Crystal	Space group	Case	Functional	Remark	Result	experiment
Mn6CuZnN2	P4/mmm	-	LDA	-	density 8.116 g/cm³; mean distance to the nearest neighbour 1.990 Å; lattice constant a 3.678 Å; lattice constant c 7.360 Å; mean distance from the Cu site to its 12 nearest neighbours 2.592 Å	-
Si	P43212	-	GGA-PBE	-	calculated smallest direct gap 1.412 eV	Si (phase not stated): smallest direct gap 3.4 eV (4.2 K, at the Γ point)
chromium nitride	I4/mmm	at 10 GPa	GGA-PBEsol	-	net moment 0.00 μB/atom	-
VReS4	-	ultrathin sheet, on the lattice of WReS4	WC	-	electron affinity 4.75 eV	-
rubidium tetrafluoroferrate(III)	P4/mmm	-	PBEsol+U	-	net moment 0.00 μB/atom	-
Ge3Si2	R3m	-	GGA-PBEsol	-	energy of formation 0.01 eV/atom	-
tetragonal zirconia	-	-0.5% biaxial strain in the (001) plane	GGA-PBEsol	-	static permittivity 44.7	unstrained ZrO2 (tetragonal, P42/nmc): static permittivity 26 (ceramic, 298 K, at 100 kHz)
Pb2ZrHfO6	Cm	-	r²SCAN	doubtful: it includes the strain energy of another functional's geometry	energy of formation -2.81 eV/atom	-
Hf5Al2C3	R-3m	-2.4% biaxial strain in the (0001) plane	GGA-PBE	-	energy relative to the unstrained cell 21.48 meV/atom; mean in-plane stress, positive in tension -9.313 GPa	-
cadmium metagermanate	R-3c	-	r²SCAN	-	energy of formation -1.58 eV/atom	-
TiCo2Hg	Fm-3m	-	r²SCAN	doubtful	density of states within about 0.2 eV of the Fermi level 0.344 states/eV per atom	-
ScBiAl2O6	R3	+1% biaxial strain in the (0001) plane	r²SCAN	-	mean electron mass 0.61 m_e	-